Within r²SCAN with half a core hole, an O atom (neighbours Ga at 1.91 Å (which has 5 O), Ga at 1.93 Å (5 O), In at 2.13 Å (5 O); 3.03 Å from the defect) at an O vacancy (charge 0; the missing O was bonded to 1 In and 2 Ga; nearest metals Ga at 2.0 Å, In at 2.0 Å, Ga at 2.7 Å, Ga at 3.2 Å and In at 3.5 Å) in amorphous ternary oxide containing indium and gallium in a mole ratio of 3 to 1 (broadening width 1 eV, energies corrected to reproduce the experimental peak in ZnO) (remark: such values missed their lab check; a learned potential made the glass) is found to have an O K-edge absorption threshold (taken at a cross-section of 0.25 Mb) of 531.80 eV, an O K-edge absorption centroid position in the 528–548 eV window of 539.19 eV, an E_peak (O K-edge XAS, peak 1 of 3) of 534.3 eV, an O K-edge XAS peak position (peak 2 of 3) of 541.0 eV and an oxygen K-edge NEXAFS peak position (3rd peak out of 3) of 545.9 eV.
Within LAK with a full core hole on r²SCAN geometries, an O atom (neighbours Ga at 1.89 Å (which has 4 O), Ga at 1.94 Å (4 O), Zn at 2.03 Å (4 O), Zn at 2.10 Å (5 O)) in low-density a-InGaZnO4 model with ρ = 5.24 g·cm⁻³ (defect-free, melt-quenched sample 2, broadened by 1 eV, energy scale aligned to the experimental peak of ZnO) (remark: such values missed their lab check; a learned potential made the glass) is found to have an O K-edge absorption threshold (taken at a cross-section of 0.25 Mb) of 533.19 eV, an O K-edge absorption centroid position in the 528–548 eV window of 538.65 eV, an E_peak (O K-edge XAS, peak 1 of 2) of 535.8 eV and an O K-edge XAS peak position (peak 2 of 2) of 545.2 eV.